{"formula": "InGaPSb", "sg": "P3m1", "xc": "PBE+D3(BJ)", "density of states within about 0.4 eV of the Fermi level [states/eV per atom]": 0.174}
{"formula": "VTaNbC3", "sg": "P-1", "case": "neutral Va_C defect (next to 2 Nb, 1 Ta and 3 V), calculated in a cell of 24 atoms", "xc": "r2SCAN", "density of states within about 0.4 eV of the Fermi level [states/eV per atom]": 0.390}
{"formula": "Fe4HfMnO8", "sg": "F-43m", "xc": "LDA", "remark": "not the ground state", "density of states within about 0.4 eV of the Fermi level [states/eV per atom]": 0.844, "spin polarisation near the Fermi level [%]": -29.73, "largest spin moment on one atom [μB]": 3.787}
{"formula": "Ta3Mo", "sg": "P4/mmm", "xc": "r2SCAN+rVV10", "density of states within about 0.4 eV of the Fermi level [states/eV per atom]": 0.984}
{"formula": "Ta2Nb3VN6", "sg": "P3", "xc": "SCAN", "density of states within about 0.4 eV of the Fermi level [states/eV per atom]": 0.185, "energy of mixing from Ta5VN6 and Nb5VN6 in the P-6 structure [meV/atom]": 2.685}
{"formula": "ZrSeTe", "sg": "P3m1", "xc": "optB88-vdW", "density of states within about 0.4 eV of the Fermi level [states/eV per atom]": 0.263}
{"formula": "CoNi3Si8", "sg": "Cmmm", "case": "neutral Ni vacancy (site 2 of 2), 24-atom cell", "xc": "PBEsol", "density of states within about 0.4 eV of the Fermi level [states/eV per atom]": 0.253}
{"formula": "RuCuAl4", "sg": "I422", "xc": "TPSS", "density of states within about 0.4 eV of the Fermi level [states/eV per atom]": 0.485}
{"formula": "CoNiSi4", "sg": "P-1", "case": "neutral Si_i defect, calculated in a cell of 36 atoms", "xc": "PBEsol", "density of states within about 0.4 eV of the Fermi level [states/eV per atom]": 0.200}
{"formula": "InCu3O2", "sg": "R-3m", "case": "Zn_In defect, 1 in every 4 substituted", "xc": "PW91", "density of states within about 0.4 eV of the Fermi level [states/eV per atom]": 0.170}
{"formula": "TiTa3Nb2C3", "sg": "Cm", "case": "neutral Va_C defect (next to 1 Nb and 5 Ta), calculated in a cell of 27 atoms", "xc": "PBEsol", "density of states within about 0.4 eV of the Fermi level [states/eV per atom]": 0.513}
{"formula": "TiNbAlC", "sg": "P-3m1", "case": "Zr_Nb defect, 25% Zr doping", "xc": "PBEsol", "density of states within about 0.4 eV of the Fermi level [states/eV per atom]": 0.351}